cubic Ga4As3N (space group P-43m), N 1s XPS peak by HSE06 => XPS binding energy referenced to E_F 396.21 eV
cubic CrRh3 (space group Pm-3m), Cr 2p XPS peak, reference: chromium, in space group 229 by r2SCAN => XPS binding energy referenced to E_F 573.31 eV